DFT results

When the neutral Zr vacancy (site 1 of 2) in zirconium titanium chromium nitride Zr2Ti2CrN5 (R3m) (vs. pure elements, 40 atoms/cell) is calculated with SevenNet-l3i5 (machine-learned potential), the energy of formation is 2.95 eV.
We ran r2SCAN on the neutral O vacancy (next to 1 Ga and 1 Si) in CuGaO4Si (I212121) (vs. pure elements, 28 atoms/cell) and found that its energy of formation is 3.95 eV.